First-principles data

formula & case & functional & remark & result \\
\hline
an isolated pair of neutral Na and Zn atoms & lowest electronic state found, the interaction energy over the bare nuclei's repulsion & scalar-relativistic r²SCAN & not checked against measurements & V(r)/[Z₁Z₂e²/(4πε₀r)] at a separation of 0.45 Å 0.0845; V(r)/[Z₁Z₂e²/(4πε₀r)] at a separation of 0.5 Å 0.0690; V(r)/[Z₁Z₂e²/(4πε₀r)] at a separation of 0.6 Å 0.0476; V(r)/[Z₁Z₂e²/(4πε₀r)] at a separation of 0.7 Å 0.0341; V(r)/[Z₁Z₂e²/(4πε₀r)] at a separation of 0.8 Å 0.0241; V(r)/[Z₁Z₂e²/(4πε₀r)] at a separation of 0.9 Å 0.0165 \\
polar orthorhombic (Pca21) Hf$_{0.5}$Zr$_{0.5}$O$_2$ with Sc on 6.25% of the cation sites and compensating vacancies on 1.56% of the O sites & (111) layer under equibiaxial strain of -1%, one Hf$_{15}$Zr$_{15}$Sc$_2$O$_{63}$ special quasi-random cell, domain-wall-free switching with interchange of spacer and polar sublayers & r²SCAN+rVV10 & not checked against measurements & ΔE$_{sw}$ (switching barrier) 54.8 meV per formula unit; ΔE between final and initial polarization states, E$_{final}$ − E$_{initial}$, with dopants kept on their original sites 15.4 meV per formula unit; spontaneous polarization P$_s$ (half the switched charge along c) 52.8 μC cm⁻²; out-of-plane P$_s$ 31.0 μC cm⁻² \\